Calculated properties

Task: estimate the ωB97X-D3(BJ) result for the gas-phase protolysis Sn(NH2)Cl + NH3 → Sn(NH2)2 + HCl.
Answer: Sn-Cl distance (reacting bond in the first reactant) 2.37 Å, Sn-Cl Mayer bond order (reacting bond in the first reactant) 0.93, Hirshfeld charge on the Sn in the first reactant 0.43 e, H-N distance (reacting bond in the second reactant) 1.01 Å and H-N Mayer bond order (reacting bond in the second reactant) 1.00

Task: estimate the ωB97X-D3(BJ) result for the initial complex formed between Sn(CH<sub>3</sub>O)<sub>2</sub>Cl<sub>2</sub> and CH<sub>3</sub>OH in the gas phase before protolytic cleavage to Sn(CH<sub>3</sub>O)<sub>3</sub>Cl and HCl (singlet).
Answer: Sn-Cl distance (bond that the reaction breaks) 2.32 Å, Sn-Cl Mayer bond order (bond that the reaction breaks) 0.96, H-O distance (bond that the reaction breaks) 0.97 Å, H-O Mayer bond order (bond that the reaction breaks) 0.94, Sn-O distance (bond that the reaction forms) 2.28 Å and Sn-O Mayer bond order (bond that the reaction forms) 0.36

Task: estimate the ωB97X-D3(BJ) result for the transition state of the gas-phase ligand exchange SnCl2 + Si(CH3)3(N(CH3)2) → Sn(N(CH3)2)Cl + SiCl(CH3)3 (singlet path).
Answer: Sn-Cl distance (breaking bond) 2.62 Å, Sn-Cl Mayer bond order (breaking bond) 0.45, Si-N distance (breaking bond) 2.44 Å, Si-N Mayer bond order (breaking bond) 0.29, Sn-N distance (forming bond) 2.16 Å and Sn-N Mayer bond order (forming bond) 0.61

Task: estimate the ωB97X-D3(BJ) result for the gas-phase ligand-transfer reaction leading from SnCl<sub>4</sub> + Al(N(CH<sub>3</sub>)<sub>2</sub>)3 to Sn(N(CH<sub>3</sub>)<sub>2</sub>)Cl<sub>3</sub> + Al(N(CH<sub>3</sub>)<sub>2</sub>)2Cl.
Answer: Sn-Cl distance (reacting bond in the first reactant) 2.28 Å, Sn-Cl Mayer bond order (reacting bond in the first reactant) 1.04, Hirshfeld charge on the Sn in the first reactant 0.56 e, Al-N distance (reacting bond in the second reactant) 1.78 Å, Al-N Mayer bond order (reacting bond in the second reactant) 1.11 and Hirshfeld charge on the Al in the second reactant 0.58 e